First-principles data

formula; space group; case; method; remark; result
N vacancy near the interface of SiO2 on Si3N4 (model 2); -; 6.3 Å into the amorphous Si3N4 from interface 2, at a site bonded to 3 Si, Fermi level at the VBM of amorphous Si3N4, against N2 molecules; HISS; "one site in one model; not checked against measurements"; "formation energy for a defect charge of +2 -0.07 eV; formation energy for a defect charge of +1 1.40 eV; formation energy for a defect charge of 0 3.36 eV; formation energy for a defect charge of -1 6.61 eV"
gaseous BMe(OtBu); -; name: (tert-butoxo)(methyl)boron; binary-encounter-Bethe (BEB) theory on G0W0 levels//ωB97X-D3(BJ); not checked against measurements; "50 eV total electron ionisation (EI) cross-section 17.3 Å²; 70 eV total electron ionisation (EI) cross-section 18.4 Å²; 100 eV total electron ionisation (EI) cross-section 17.9 Å²; 200 eV total electron ionisation (EI) cross-section 14.2 Å²; 500 eV total electron ionisation (EI) cross-section 8.34 Å²; 1000 eV total electron ionisation (EI) cross-section 5.06 Å²"
aqueous-phase conversion of [In(H2O)6]³⁺ to [In(C5H8NO2)(H2O)4]²⁺ by uptake of C5H8NO2⁻ and loss of 2 H2O; -; ligand, in any protonation state: L-prolinate; ωB97M-V/SMD//B3LYP-D4 with 12 explicit outer waters plus a DLPNO-CCSD(T) correction found without them; "the same calculation in ωB97M-V/SMD missed its lab check; the method's mean absolute error on like measurements is 2.3 log units"; log₁₀ K_bind (25 °C) 12.3
Ti3SiC2; P63/mmc; H trapped at a vacancy of Ti, the lowest of the inequivalent Ti sites, H next to 3 Ti, one Si atom moved from its own site to a site of Ti; DFT (r2SCAN); -; "lowest of the three local vibrational mode energies of H (host atoms fixed) 124 meV; H vibrational energy ħω (middle of three modes, frozen host lattice) 141 meV; highest vibrational mode energy ħω of H (host atoms fixed) 143 meV"
zinc-doped GaSb (F-43m) with a dopant concentration of 2.7×10²⁰ atoms/cm³ (1.56% of the gallium replaced); -; periodic array of neutral dopants, at the undoped r2SCAN+rVV10 lattice, no spin-orbit coupling; LAK on r²SCAN geometries; not checked against measurements; "band velocity at EF normalised to the undoped value after correction for band folding by the dopant array 0.99; Bloch character of the unfolded band at the Fermi energy 97 %; fraction of the band's weight on zinc at the Fermi surface 0.9 %; projection of the pristine host band onto the atom the dopant replaces, at the Fermi surface 0.4 %"
amorphous gallium zinc oxide (1:1 Ga:Zn) with one O replaced by F; -; at an O site originally bonded to Ga at 1.83 Å, Ga at 1.84 Å, Zn at 1.98 Å, Fermi level at the conduction band minimum, against ½F2 and ½O2; HISS; "a learned potential made the glass; not checked against measurements; one site in one model; includes a lasting rearrangement of the glass"; energy of formation for charge state +1 0.89 eV
monoclinic zirconium oxide; P2_1/c; Cl-Al pair (Cl_O–Al_Zr), charge -1, spin 1/2, on the O site with 3 Zr at a mean 2.09 Å, about C1 symmetry, nucleus: Al with 5 O at 1.82 to 2.03 Å and 1 Cl at 2.33 Å, part of the defect, 4.64 Å from the atom with the most spin; PBEsol on HSE06 geometries; the sign means little, as η is near 1; aluminum-27 nuclear quadrupole coupling eQV_zz/h -4.00 MHz
a-In–Ga–Zn–O with cation ratio In:Ga:Zn = 1:3:6; -; O atom (bonded to 1 Ga and 2 Zn at 1.80 to 1.94 Å), defect-free, quenched sample 7; LAK on r²SCAN geometries; "such values missed their lab check; a learned potential made the glass"; ¹⁷O QCC (C_Q) 4.68 MHz
P42/nmc tetragonal HfO2, Eu on 18.8% of cation sites, compensating O vacancies on 4.69% of O sites; -; stress-free, one quasi-random Hf26Eu6O61 cell; r²SCAN+rVV10; "the tetragonal cell is distorted, and is tetragonal only on average; the atoms moved further after the cell was relaxed, which leaves some stress; nearer to cubic than to tetragonal"; "effective coordination number of Eu 7.4; average bond length lav of Eu 2.369 Å; effective coordination number of Hf 6.7; average bond length lav of Hf 2.133 Å; effective coordination number of O 3.4; average bond length lav of O 2.158 Å"
diffusion of the pair of substitutional Zr and a vacancy on Al sites along the Σ5 (310)[001] symmetric tilt grain boundary in CsCl-type IrAl; -; -; RPBE; not checked against measurements; barrier height for diffusive migration along [001] 3.02 eV
amorphous In-Ga oxide (In:Ga = 1:2); -; "In atom (neighbours O at 2.02, 2.10, 2.10 and 2.55 Å; H at 1.84 Å; nearest metal Ga at 2.99 Å; 1.84 Å from the defect) at an O vacancy holding one H (charge 0; as H on metal; the missing O was bonded to 2 In and 2 Ga; nearest metals Ga at 1.8 Å, In at 2.0 Å, In at 2.3 Å, Ga at 2.5 Å and Ga at 3.7 Å)"; DFT (r2SCAN); "not checked against measurements; a learned potential made the glass; it may ionize in a larger cell; this method's Ga and In couplings were 30 to 70% too small in two measured radicals; the isotropic part lacks core polarization; this form is never the stable one in HSE06"; "isotropic hyperfine constant A_iso of ¹¹⁵In 276 MHz; ¹¹⁵In A-tensor principal value (smallest by absolute value) 254 MHz; principal ¹¹⁵In hyperfine coupling constant of intermediate magnitude 257 MHz; ¹¹⁵In hyperfine interaction along the principal axis of strongest coupling 317 MHz"
intermediate in the gas-phase ligand-exchange reaction Co(CH2CHCH2)(CO)3 + TiCl4 → CoCl(CO)3 + Ti(CH2CHCH2)Cl3; -; singlet, with both the old and the new bonds; ωB97X-V; -; "separation of the titanium and carbon atoms between which the reaction forms a bond 2.60 Å; Mayer bond order of the Ti–C bond formed in the reaction 0.56"
gaseous SiF3(NiPr2); -; name: (diisopropylamino)trifluorosilane; G0W0@ωB97X-D3(BJ)//ωB97X-D3(BJ); -; "binding energy of occupied level 13, counted from the highest, with levels of like energy grouped 16.2 eV; binding energy of occupied level 14, counted from the highest, with levels of like energy grouped 16.3 eV; binding energy of occupied level 15, counted from the highest, with levels of like energy grouped 16.7 eV; binding energy of occupied level 16, counted from the highest, with levels of like energy grouped 17.6 eV; binding energy of occupied level 17, counted from the highest, with levels of like energy grouped 17.6 eV; binding energy of occupied level 18, counted from the highest, with levels of like energy grouped 17.8 eV"
bare GaAs(110) slab; -; "etch step (*As)2(*AsH)GaF → the surface without it + GaF(g) (GaF leaving; once the site has reacted with 1 HF), 1.35 nm² cell"; r²SCAN+rVV10; not checked against measurements; "reaction energy E_rxn with the separated products as the final state 2.73 eV; desorption energy of the gas-phase product 1.05 eV"
amorphous Al2O3 surface at a coverage of 7.2 F atoms per nm²; -; "surface Al atom (bonded to F and 4 O, and to F of the adsorbate; 1.9 Å below the adsorbate-free surface's top heavy atom) beside intact adsorbed hexafluorobutadiene, coverage 0.90 per nm²"; PBEsol ΔSCF on r²SCAN+rVV10 geometries; "its lab check passed, but had no case like this; one small patch, and a learned potential made the glass; the surface is metastable, as it has a lower form; its calibration, in a metal, may not carry over"; binding energy Eb of the aluminum 2p3/2 level with respect to the vacuum level of the surface without adsorbates (calibrated to one measured line) 81.72 eV
3/4-ML Cl-covered GaN(0001) (ML = one Cl per top Ga); -; ligand transfer Cl* + Zn(C2H5)2 → C2H5* + ZnCl(C2H5), which hands C2H5 to a top Ga atom (originally bonded to 3 N and 2 Cl), 1.05 nm² cell; rev-vdW-DF2//r²SCAN+rVV10; "r2SCAN+rVV10 missed its lab check on barriers; the polar slab has an unscreened field"; "ETS − EIS 0.96 eV; TS energy relative to separated reactants 0.56 eV; activation energy of the reverse reaction, measured from the adsorbed products 0.97 eV; overall energy barrier, desorption included (largest energy rise from any state to any later state) 0.96 eV"
a-In–Ga–Zn–O with cation ratio In:Ga:Zn = 2:3:1; -; Ga atom (bonded to 5 O at 1.89 to 2.13 Å), defect-free, quenched sample 5; r²SCAN with semicore states; "such values missed their lab check; a learned potential made the glass"; ⁷¹Ga quadrupolar coupling constant C_Q 10.2 MHz
amorphous-phase Ga2O3; -; O atom (bonded to 3 Ga at 1.82 to 1.96 Å), defect-free, quenched sample 8; LAK on r²SCAN geometries; "such values missed their lab check; a learned potential made the glass"; ¹⁷O QCC (C_Q) 4.51 MHz
V2N (divanadium nitride); P-31m; Mg replacing vanadium; optB86b-vdW on r²SCAN geometries; not checked against measurements; Mg impurity formation energy, referenced to bulk Mg and bulk V 1.65 eV
polar orthorhombic (Pca21) ZrO2 with La on 6.25% of the cation sites and Cl on 3.12% of the anion sites; -; stress-free, one quasi-random Zr30La2O62Cl2 cell; r²SCAN+rVV10; -; "effective coordination number of La 6.9; average bond length lav of La 2.416 Å; effective coordination number of Zr 6.6; average bond length lav of Zr 2.151 Å; effective coordination number of O 3.3; average bond length lav of O 2.155 Å"
dissociative ionization of gaseous ZrCl3(NiPr2) by electron impact to give ZrCl3, rearranged NiPr2⁺ and 2 outgoing electrons; -; -; PBE0-D3(BJ)//ωB97X-D3(BJ); not checked against measurements; thermochemical threshold at 0 K 8.52 eV
a-In–Ga–Zn–O with cation ratio In:Ga:Zn = 2:1:3; -; "O atom (bonded to 1 In, 1 Ga and 2 Zn; 3.05 Å from the defect) at an O vacancy holding one H (charge -1; as H on metal; the missing O was bonded to 2 In, 1 Ga and 1 Zn; nearest metals In at 2.0 Å, In at 2.2 Å, Zn at 2.5 Å, Ga at 3.0 Å and Zn at 3.1 Å)"; DFT (r2SCAN); "not checked against measurements; a learned potential made the glass; metals trap two of the electrons, and in HSE06 such forms are almost never as stable as charge +1; without the cell's charged background, about 0.2 eV higher per unit of positive charge; with the core hole its sign may differ"; "initial-state chemical shift of the O 1s binding energy from its mean in the defect-free film 0.18 eV; O 1s BE shift (initial state only, same atom, defective minus pristine) 0.01 eV"
AlOs; Pm-3m; isolated [110] wire in vacuum, 1.21 nm in diameter,, 36 atoms per repeat, as Al18Os18, 300 K, current along the wire; RPBE on rescaled r²SCAN geometries; "not checked against measurements; functionals differ widely on its moments"; "ballistic quantum conductance at ΔEF = -0.2 eV 6.41 G₀; ballistic quantum conductance at ΔEF = -0.1 eV 6.77 G₀; ballistic quantum conductance at ΔEF = +0.1 eV 4.64 G₀; ballistic quantum conductance at ΔEF = +0.2 eV 4.58 G₀"
CH2CCH2 adsorbed on Al/Cu-terminated η2-CuAl (001) (b < c < a axis convention); -; -; optB88-vdW//rev-vdW-DF2; the same calculation in rev-vdW-DF2 missed its lab check on binding energies; "harmonic free energy of adsorption at 10 Pa and 200 °C -1.13 eV; harmonic free energy of adsorption at 10 Pa and 300 °C -0.85 eV; harmonic free energy of adsorption at 10 Pa and 400 °C -0.58 eV"
heavily beryllium-doped GaSb (F-43m, 1.1×10²¹ dopant atoms/cm³ on 6.25% of the gallium sites); -; periodic array of neutral dopants, at the undoped r2SCAN+rVV10 lattice, no spin-orbit coupling; DFT (r2SCAN); not checked against measurements; free-hole count per dopant 1
indium gallium oxide (amorphous, 2 In per 1 Ga); -; In atom (bonded to 6 O at 2.06 to 2.36 Å), defect-free, quenched sample 3; r²SCAN with semicore states; "such values missed their lab check, which had only other elements; a learned potential made the glass"; quadrupole coupling constant C_Q of ¹¹⁵In 338 MHz
C3≡Si• dangling bond near the SiO2/4H-SiC(1-100) interface; -; 0.2 Å into the 4H-SiC from interface 1, total charge 0, reaction: Si• + HF → Si-F + H; hybrid DFT (HSE06); "one path at one site in one model; the released atom ends up bonded, not free; not checked against measurements"; formation energy of the initial state from the neutral dangling bond and gas-phase HF -0.28 eV
amorphous In-Ga-Zn oxide (In:Ga:Zn = 1:1:4); -; "O atom (bonded to 2 In and 2 Zn; 2.84 Å from the defect) at an O vacancy holding two H (charge +2; as one H on metal and a hydroxyl; the missing O was bonded to 2 In and 2 Zn; nearest metals In at 1.9 Å, Zn at 2.1 Å, Zn at 2.2 Å, Ga at 3.1 Å and In at 3.2 Å)"; DFT (r2SCAN); "not checked against measurements; a learned potential made the glass; without the cell's charged background, about 0.2 eV higher per unit of positive charge; with the core hole its sign may differ"; "initial-state chemical shift of the O 1s binding energy from its mean in the defect-free film 0.09 eV; O 1s BE shift (initial state only, same atom, defective minus pristine) 0.10 eV"
(001)-oriented tetragonal P4mm BaTiO3 sandwiched between SrO-terminated SrRuO3(001) (bottom) and Au(001) (top), with the electrodes shorted; -; 17 cation planes thick, ending in TiO2, cubic perovskite SrRuO3 and fcc Au strained to fit the film, abrupt single-domain model, polarized away from the top interface, reached by spontaneous reversal from the opposite polarity; r²SCAN+rVV10; "not checked against measurements; sensitive to the k-mesh; a band edge is near the Fermi level in r2SCAN+rVV10, so carriers may spill into the film"; out-of-plane electric field in the film (negative when opposite to the polarization) 0.0 MV/cm
TaB2 (tantalum diboride); P6/mmm; Au diffusion via vacancies, on Ta's site, paired with a vacancy of Ta; optB86b-vdW on r²SCAN geometries; not checked against measurements; vacancy–solute binding energy, positive for attraction 1.04 eV
densified amorphous SiO2; -; reaction Si-O + H2 → Si-H + H-O of one molecule with one Si-O bond, at one 1.65 Å bond picked for a low product, with the attacked Si bonded to 4 O, and the leaving O to 2 Si at an angle of 124° to the bond; PBE0-D3(BJ) on r²SCAN+rVV10 geometries; "barely checked against measurements; the glass is a bond-switching model; probably about 0.2 eV too low, to judge by coupled cluster on molecules"; "E(TS) − E(free molecule) − E(empty glass) 2.15 eV; E_act with respect to the molecule's most favorable state next to the bond 1.95 eV"
N on O's site near the interface of amorphous SiO2 on amorphous InGaZnO4; -; 0.3 Å into the amorphous SiO2 from interface 1, at a site bonded to 1 In + 1 Si + 1 Zn; hybrid DFT (HSE06); "one site in one model; includes a wider rearrangement of the stack; not converged with the cell's size; this method missed its lab check"; "effective electron correlation energy, U_eff, of the defect in charge state +2 -0.69 eV; effective electron correlation energy, U_eff, of the defect in charge state +1 0.78 eV; effective electron correlation energy, U_eff, of the defect in charge state 0 -0.01 eV"